Calculations on AlTi4Mo16S32 (space group P-43m) with r2SCAN meta-GGA yield a formation enthalpy of -0.95 eV per atom. With r2SCAN+U, we obtain for Mg2V2(PO4)2(OH)F (space group #2) a V/N of 11.9 Å³/atom. With r2SCAN meta-GGA, we obtain for NbMoSn2 (space group #12) a ρ_calc of 8.54 g/cc, an energy above the convex hull of competing phases of 76 meV/atom, a cohesion energy of 4.66 eV per atom and a total density of states (TDOS) at E_F of 0.41 per eV per atom. With r2SCAN+rVV10, we obtain for Mn3S4 (space group #65) a ρ_calc of 3.92 g/cc, a cohesion energy of 4.20 eV per atom and a total density of states (TDOS) at E_F of 0.385 per eV per atom. With derived from the RPA on the spins' coupling (on r2SCAN+U's orbitals), we obtain for La6Cr6O17 (space group C2) an E_FM − E_AFM for the lowest antiparallel configuration (RPA) of 193 meV per magnetic atom. Calculations on Hf3Ti2Co2Pd13 (space group #123) with DFT (PBEsol) (remark: the magnetic order is undecided) yield a magnetization M of 0.00 Bohr magnetons per atom. Calculations on Th3IrO4H5 (space group P4/mmm) (no spin) with r2SCAN+rVV10 yield a ρ_calc of 10.88 g/cc, a cohesion energy of 6.03 eV per atom and a total density of states (TDOS) at E_F of 0.059 per eV per atom. With r2SCAN meta-GGA, we obtain for In3Ti2N5 (space group P3) a V/N of 13.2 Å³/atom. With r2SCAN+U, we obtain for lithium iron fluorosulphate (space group #1) a B_0 of 73 GPa. With r2SCAN+U, we obtain for Zn2CrO4 (space group #227) a ρ_calc of 5.64 g/cc and an energy above the convex hull of competing phases of 134 meV/atom. Calculations on CuFeSc2O5 (space group #33) with r2SCAN+U yield a shear modulus G of 68 GPa and a tensile modulus of 177 GPa. With r2SCAN meta-GGA, we obtain for ZrTi3Mn4Fe4 (space group #160) a ρ_calc of 6.66 g/cc, a cohesion energy of 4.42 eV per atom and a total density of states (TDOS) at E_F of 0.585 per eV per atom. Calculations on Cu2TiO5 (space group #63) with r2SCAN meta-GGA yield a ρ_calc of 4.90 g/cc, an energy above the convex hull of competing phases of 116 meV/atom and a cohesion energy of 4.86 eV per atom. With r2SCAN meta-GGA, we obtain for Zr7B8N3 (space group R-3m) a shear modulus G of 209.5 GPa and a tensile modulus of 491 GPa. With r2SCAN meta-GGA, we obtain for antiperovskite Er3InC a formation enthalpy of -0.72 eV per atom. With r2SCAN meta-GGA, we obtain for CaZrO (space group R3m) a V/N of 17.2 Å³/atom. With spin-polarised G0W0 from HSE06, we obtain for Ba2SrY2Cu2PtO10 (space group C2/m) an E(lowest unoccupied d) − E_CBM (G₀W₀/HSE06) of 0.00 eV. Calculations on LiAl(SeO4)2 (space group #12) with HSE06 hybrid DFT yield a calculated band gap E_g of 5.21 eV. With DFT (PBEsol), we obtain for Nb3MnC (space group Cmcm) a B_0 of 239 GPa. Calculations on TiV2O6 (space group #12) with r2SCAN+U yield a formation enthalpy of -2.73 eV per atom. With r2SCAN+rVV10, we obtain for Ag2BiGeO5 (space group #2) a maximum magnetic moment on an individual atom of 0.44 μB and a magnetization of 0.09 T. With r2SCAN+DMFT at 600 K with a fixed double counting, paramagnetic, we obtain for GdCo (space group #141) (double counting: fixed, kelvin: 600) a paramagnetic DMFT band gap of 0.0 eV. With r2SCAN meta-GGA, we obtain for the (11-20) face of ScVO3 (space group #148) a γ_surf of 1.52 J/m^2. With r2SCAN+rVV10, we obtain for IrV2O7 (space group #65) (remark: the magnetic order is undecided) a magnetization M of 0.03 Bohr magnetons per atom. With r2SCAN meta-GGA, we obtain for LaCoB4 (space group #55) a B_0 of 173 GPa. Calculations on Cu2FeF6 (space group Pnnn) with r2SCAN+U yield a formation enthalpy of -2.04 eV per atom. With r2SCAN+rVV10, we obtain for CrThS3 (space group #62) a V/N of 20.5 Å³/atom. With r2SCAN meta-GGA, we obtain for FePd2Au (space group P4/mmm) a ρ_calc of 12.80 g/cc, an energy above the convex hull of competing phases of -20 meV/atom, a cohesion energy of 4.23 eV per atom and a total density of states (TDOS) at E_F of 0.38 per eV per atom. Calculations on Nb3Mo2C (space group #129) (non-spin-polarized) with r2SCAN meta-GGA yield a ρ_calc of 8.82 g/cc, a cohesion energy of 6.66 eV per atom and a total density of states (TDOS) at E_F of 0.549 per eV per atom. With r2SCAN meta-GGA, we obtain for PaFe2Al (space group #225) a shear modulus G of 63 GPa and a tensile modulus of 162 GPa. Calculations on alpha-lead monoxide with r2SCAN+rVV10 yield a formation enthalpy of -1.27 eV per atom. As measured, it has a formation enthalpy of -217.3 kJ/mol (litharge, 298 K). Calculations on the (10-11) face of Zr3Os3AlSi2 (space group #189) with r2SCAN meta-GGA yield a γ_surf of 2.54 J/m^2.